Calculated properties

1. (100) LiF, ligand transfer F* + HCOOH → HCOO* + HF, which hands HCOO to a top Li atom (originally bonded to 5 F), 1.18 nm² slab cell: r2SCAN+rVV10 (remark: the ligand ends on another atom) reaction ZPE change, ΔZPE_rxn (separated products minus separated reactants) -0.11 eV
2. amorphous In-Ga-Zn-O (In:Ga:Zn = 1:3:6), Zn atom (bonded to 4 O; to 5 O without the defect; 3.15 Å from the defect) at interstitial H (charge -1; as a hydroxyl; nearest metals Zn at 2.4 Å, Ga at 2.4 Å, Ga at 2.6 Å, Ga at 2.8 Å and Zn at 3.1 Å): DFT-r2SCAN (remark: not checked against measurements; a learned potential made the glass; metals trap two of the electrons, and in HSE06 such forms are almost never as stable as charge +1; without the cell's charged background, about 0.2 eV higher per unit of positive charge; with the core hole its sign may differ) initial-state ΔBE(Zn 1s) vs. the Zn mean in the defect-free film 0.10 eV, Zn 1s binding energy shift without final-state effects, relative to the same atom in the absence of the defect 0.14 eV
3. substitutional Sr on the Pb site at the 180° domain wall lying in the (110) plane of tetragonal PbTiO3, a, b lattice-matched to SrTiO3, defect charge 0 e, position (0, 0, 0) in fractions of the non-polar parent unit cell, 1 defect/91 Å² of domain wall: LDA on r2SCAN+rVV10 geometries (remark: not checked against measurements) energy of attraction between the defect and the domain wall (negative if they repel) 0.083 eV, absolute value of the defect energy difference between the two domains 0.001 eV
4. C substituting for Si at the coincidence interface of C54 TiSi2(001) with Ru(0001), one solute atom per 0.79 nm², matched at 1:3 surface cells, rotated by 29.9°, Ru strained by 2% and 1.4%, with a the shortest axis and c the longest: RPBE (remark: not checked against measurements; an idealized interface, with no sites tried inside the Ru; the solute relaxes over 1 Å off that site) segregation energy from its most stable form, off the lattice sites beside an empty Si site, in bulk TiSi2 (negative if bound) (most stable site) -0.58 eV
5. monoclinic HfO2, copper–lutetium complex (Cu(i)–Lu(Hf)), charge +1, spin 1/2, about C1 symmetry, nucleus: Cu with 4 O at 1.90 to 1.92 Å and 2 Hf at 2.55 Å, part of the defect and with the most spin: DD-PBE0 on HSE06 geometries (remark: transition-metal guests' couplings missed their lab check; much of the isotropic part may be the PAW potential's error; the orbital term is left out, and may be large) isotropic ⁶³Cu HFCC -365 MHz
6. the reaction CH3CH(CH3)OH* → CH3C(CH3)OH* + H* on Mo(110) precovered with 3.6 PF3 per nm², 1.12 nm² cell: harmonic transition-state theory on optB88-vdW//rev-vdW-DF2 (remark: the same calculation in rev-vdW-DF2 missed its lab check on clean surfaces' barriers; any barrier to entering the layer is left out; may be too fast, as any rise to the separated fragments isn't counted) log10 of the reactive uptake coefficient at 300 °C, excluding site blocking by the layer -0.6
7. normal-density amorphous SiO2 generated by bond switching, reaction Si-O + H2 → Si-H + H-O of one molecule with one Si-O bond, representative scissile bond of 1.62 Å, attacked Si center 4-fold coordinated by O, departing O 2-fold by Si with a bond angle of 127°: r2SCAN+rVV10 (remark: this method missed its lab check on reaction energies; the glass is a bond-switching model) E(product) − E(empty glass) − E(free molecule) 1.71 eV
8. a bilayer of BiTeBr (Te-Bi-Br from the bottom) sliding from AbC AcB to AbC BaC stacking, sites lettered from the bottom, anions in capitals: HSE06-D3(BJ) on r2SCAN+rVV10 geometries (remark: not checked against measurements) change in the potential step ΔV = V(vacuum above) − V(vacuum below) -0.4 mV, switchable 2D polarisation (half the magnitude of the change in vertical dipole per unit area) 0.002 pC/m
9. the reaction Al(Me-amd)(CH3)2* → Al(Me-amd)(CH3)* + CH3* on Al/Ru-terminated RuAl(110), Me-amd: N,N'-dimethylacetamidinate: harmonic transition-state theory on optB88-vdW//rev-vdW-DF2 (remark: the same calculation in rev-vdW-DF2 missed its lab check on barriers) log10(kf/s⁻¹) at 200 °C 11.1, log10(kf/s⁻¹) at 300 °C 11.4, log10(kf/s⁻¹) at 400 °C 11.6, log10 of the reverse reaction rate per site in s⁻¹ at unit coverages and 300 °C 7.1, log10 of the reaction probability per incident gas molecule at 300 °C 0.0
10. 2H-MoS2 (P63/mmc), C on S's site next to W on Mo's site, 2H polytype, at the measured lattice, charge 0, atom: Mo with 1 C at 2.02 Å and 5 S at 2.41 to 2.44 Å, 2.0 Å from the defect: DFT-r2SCAN Mo Bader charge q (ground state) 1.32 e, change in Mo Bader charge relative to the perfect crystal 0.06 e
11. P_Si + H near the 4H-SiC/SiO2 interface (polar faces), 4H-SiC(0001) Si-face/SiO2, interface no. 1, 3.2 Å on the semiconductor side: TASK (remark: one site in one model; a metastable level in HSE06; the same calculation in HSE06 missed its lab check) thermodynamic transition level ε(+1/0) relative to the 4H-SiC valence band maximum 1.24 eV
12. Ti_Co at the Σ9 (221)[1-10] STGB in fluorite-structured CoSi2, areal solute density 1/1.27 nm⁻²: DFT-PBEsol (remark: not checked against measurements; the solute relaxes over 1 Å off that site) segregation energy from its most stable form, off the lattice sites beside an empty Co site, in bulk CoSi2 (negative if bound) (most stable site) -2.19 eV
13. GeTe (R3m), polar rhombohedral structure, in compression along [0001], other stresses relaxed: DFT-r2SCAN (remark: past the first instability in r2SCAN) shortest Ge–Te bond length at peak stress among bonds present in the unstrained crystal 2.97 angstrom, max. Ge-Te interatomic distance at max. stress (zero-strain neighbor list) 2.98 angstrom
14. Rh (Fm-3m), antimony atoms randomly occupying rhodium lattice sites, defect-to-lattice-site ratio 2.9:100: DFT-PBEsol atomic RMSD from ideal lattice sites 0.04 angstrom, max. principal strain vs. ideal crystal of equal volume, any cell, ±2 % points 0.2 %
15. α-quartz GeO2, yttrium–phosphorus complex (Y(Ge)–P(Ge)), charge 0, C1 symmetry, local vibrational mode: the 2nd highest of 9, mainly a stretch of O-P: RPBE at r2SCAN's lattice (remark: its lab check passed, but had no case like this) harmonic frequency ω 1023 cm^-1
16. amorphous Ga-Sn-Zn-O (Ga:Sn:Zn = 1:2:4): HISS (remark: a learned potential made the glass; larger cells give narrower gaps) computed gap with band-tail states included 3.35 eV
17. RuOF4(ads) on B-precovered Ru(0001) with an B areal density of 23.6 × 10^14 cm⁻², slab cell with a surface area of 1.02 nm²: RPBE//rev-vdW-DF2 (remark: the same calculation in rev-vdW-DF2 missed its lab check on clean surfaces; it may split as it lands; the layer has a lower arrangement that the search missed; the search may have missed a lower arrangement of the layer) chemisorption or physisorption energy (negative if bound) -3.73 eV
18. Zn-substituted GaSb (F-43m, 1.56% Zn occupancy on the Ga site, 2.7×10²⁰ cm⁻³), neutral dopant repeated periodically, cell clamped at the dopant-free r2SCAN+rVV10 lattice, SO coupling ignored: TASK on r2SCAN geometries (remark: not checked against measurements) depth of the Fermi level below the VBM (pristine host, same hole density, compensating jellium) 0.175 eV
19. single Co adatom on Ni-substituted Ta(110) (Ni in 1/4 of the top layer): DFT-PBEsol (remark: the adatom is metastable, as it's lower once it enters or rearranges the surface; the adatom is partly embedded, or the surface buckles under it; functionals disagree on its spin; the added element's arrangement is assumed) minimum adatom–Ni distance in the ground-state adsorption geometry 2.13 angstrom, zad − z_top(clean) at the lowest-energy site 0.04 angstrom, net atomic charge from Bader analysis at the most stable site -0.80 e, magnitude of the Hirshfeld atomic spin population N↑ − N↓ of the adatom at the minimum-energy site 0.00 μ_B
20. Pca2_1 Hf0.5Zr0.5O2 (001) slab in vacuum (4 cation layers), polar axis: c, ordering: alternate Hf and Zr planes, adsorbate loading per face: 2 H2O per 26 Å²: HSE06 on r2SCAN+rVV10 geometries (remark: not checked against measurements; it may have no barrier to the lower form; sensitive to the arrangement of H; only metastable) vacuum level of the positively polarized surface relative to the negatively polarized surface -0.65 eV
21. CoSi2(001)/Pca2_1-Hf0.5Zr0.5O2(001)/CoSi2(001) junction in short circuit with Si termination of both electrodes, 8 cation planes thick, ordered alloy, fluorite-type CoSi2 strained to fit the film, abrupt single-domain model, polarization counted from cubic fluorite, with 1/2 F added for each outermost cation at its top interface: PBEsol on r2SCAN+rVV10 geometries (remark: not checked against measurements; the electrode is strained by up to 5.1%; an electrode reconstructed) ΦBn(P↑) − ΦBn(P↓), averaged over both interfaces -0.03 eV, excess energy of the P↑ state over the P↓ state 0.48 J/m²
22. TaN (P-62m), ε-phase, [0001] tension, all other stress components relaxed: DFT-r2SCAN (remark: past the first instability in r2SCAN) shortest Ta–N bond length at peak stress among bonds present in the unstrained crystal 1.95 angstrom, max. Ta-N interatomic distance at max. stress (zero-strain neighbor list) 2.47 angstrom
23. amorphous Ti54Al36N10, melt-quenched: LDA on PBEsol geometries (remark: a learned potential made the glass) DOS at EF 0.85 states/(eV atom)
24. bare a-Al2O3 surface, Si atom (in C3H9Si; bonded to 3 C, and to O of the surface) of reacted SiMe3Cl (split into C3H9Si (on O) and Cl (on Al)), coverage 0.90 × 10¹⁴ cm⁻²: r2SCAN on r2SCAN+rVV10 geometries (remark: one small patch, and a learned potential made the glass; other products may be lower) ground-state QTAIM charge of Si 2.88 e, QTAIM charge of Si in the presence of the core hole, including the hole's charge 2.12 e, Bader electrons gained by the adsorbate upon core-hole creation (overestimates the charge transfer) 0.21